First-principles data

* tin-doped 2H-MoSe2 (P63/mmc) at a doping level of 6.7×10²⁰ atoms/cm³ (4.17% Mo-site substitution), bulk layered compound, periodic impurities in the neutral charge state, lattice vectors from r2SCAN+rVV10 before doping, SOC off: TASK on r2SCAN+rVV10 geometries (remark: not checked against measurements) share of the conduction band edge on Sn 1.5 %, spin splitting of the conduction band edge (minority minus majority) 0.137 eV